crystal & space group & system & theory & remark & result & measured \\
\hline
HfS$_2$Se$_2$Ti & - & Zr substituting for Hf (ZrHf) in a sheet, 1/6 substitution & DFT-PBEsol & - & electron work function 5.42 eV & - \\
B$_3$Fe$_2$Ru & R32 & - & DFT-r2SCAN & - & DOS within ~0.4 eV of E$_F$ 0.392 states/eV per atom; mixing energy relative to RuB and FeB in the P$\bar{6}$m2 structure 41.60 meV atom⁻¹ & - \\
CrMnV$_2$ & P4/mmm & Mo substituting for Mn (Mo$_{Mn}$), 1/8 substitution & DFT-HSE06 & - & substitution energy -0.65 eV & - \\
Ruddlesden-Popper barium orthostannate & I4/mmm & Ru substituting for Sn (RuSn), 1/5 substitution & DFT-HSE06 & - & cell parameter a 4.139 Å; unit-cell edge length c 13.20 Å; average of the 6 shortest interatomic distances from the doping site 2.015 Å; lattice volume change on a per-atom basis -1.086 % & - \\
GaLa$_2$NY & P4/mmm & - & DFT-r2SCAN & - & cell parameter a 5.068 Å; unit-cell edge length c 4.783 Å & - \\
LaFe & R-3m & (11-20) surface, 7.9 Å film & DFT-PBEsol & - & calculated energy gap 0.00 eV & - \\
I$_2$Mg$_2$Se & - & neutral Se-site vacancy (VSe) in a sheet, 35-atom simulation cell & HSE12s & doubtful & calculated maximum bandgap in the neighbourhood of the Fermi energy 1.763 eV & - \\
PtSe$_4$Te & P$\bar{1}$ & sheet, 1-layer slab & HSE06+D3(BJ) & - & calculated direct gap E$_g$,dir 1.206 eV & - \\
Ga$_4$Pt$_3$SnSr$_2$ & P$\bar{4}$m2 & K substituting for Sr (KSr), 1/8 substitution & DFT-r2SCAN & - & DOS within ~0.4 eV of E$_F$ 0.437 states/eV per atom & - \\
BeZnSiGeAs4 & C2 & - & DFT-PBEsol & - & orientationally averaged effective hole mass (harmonic average) 0.178 m0; mixing energy relative to BeZnSi$_2$As$_4$ and BeZnGe$_2$As$_4$ in the C2 structure 1.139 meV atom⁻¹ & - \\
C$_4$NbTa$_4$ & I4/m & - & DFT (LDA) & - & calculated energy gap 0.00 eV & - \\
MgSe$_2$Zn & Pmn2$_1$ & (100)-oriented surface, film 4.1 angstroms in thickness & vdW-DF-cx & - & electron affinity χ 3.09 eV & - \\
AsBiCa$_2$Cd & Cmc2$_1$ & (100)-oriented surface, film 4.5 angstroms in thickness & DFT-r2SCAN & - & electron affinity χ 3.41 eV & - \\
AlAu$_2$Zr & Fm$\bar{3}$m & - & WC & - & avg. Fermi velocity v$_F$ 7.061 10⁵ m/s & - \\
SSe$_2$ & P2$_1$ & As substituting for Se (AsSe) (site 2 of 2), 1/24 substitution & DFT (LDA) & doubtful: it includes the strain energy of another functional's geometry & substitution energy 0.76 eV & - \\
triiron tetraselenide & R$\bar{3}$ & - & DFT (LDA) & - & DOS within ~0.4 eV of E$_F$ 0.734 states/eV per atom; DOS spin polarization near E$_F$ 14.78 %; largest local spin magnetic moment μ$_{spin}$ 1.354 Bohr magnetons & Fe3Se4 (monoclinic, pseudo NiAs type, C2/m): ordered moment 2.27 μB (powder, for Fe, 4.2 K, Fe(2) site, 4(i), neutron diffraction) \\
BaZnBiSb & C2/m & neutral C interstitial, 32-atom cell, from the pure elements & r2SCAN+D3(BJ) & - & ΔE$_f$ 4.39 eV & - \\
Be$_2$La$_2$O$_5$ & C2/c & neutral interstitial H atom (H$_{i}$), 36-atom simulation cell & DFT-HSE06 & - & calculated maximum bandgap in the neighbourhood of the Fermi energy 4.744 eV; calculated HOMO-LUMO gap 0.998 eV; cell spin magnetic moment 1 Bohr magnetons; largest local spin magnetic moment μ$_{spin}$ 0.148 Bohr magnetons & - \\
InGaSe2 & C2/m & sheet, 2 layers & rev-vdW-DF2 & - & orientationally averaged effective hole mass (harmonic average) 2.645 m0 & - \\
zinc orthostannate & Cmmm & (110)-oriented surface, film 9.6 angstroms in thickness & SCAN+rVV10 & doubtful: it includes the strain energy of another functional's geometry & E$_{surf}$ 0.71 J/m² & - \\
Br$_2$Li$_4$NNa & R$\bar{3}$m & (11$\bar{2}$0)-oriented surface, film 7.6 angstroms in thickness & DFT-HSE06 & - & calculated energy gap 2.18 eV & - \\
Al$_2$CS & I$\bar{4}$2d & (110)-oriented surface, film 10.6 angstroms in thickness & DFT-HSE06 & - & electron affinity χ 3.52 eV & - \\
orthorhombic Al$_6$Mn & - & - & AM05 & - & DOS within ~0.4 eV of E$_F$ 0.351 states/eV per atom & - \\
AlB$_2$N$_3$ & P6$_3$/mcm & sheet, 1-layer slab & r2SCAN+rVV10 & - & formation enthalpy -1.11 eV atom⁻¹ & - \\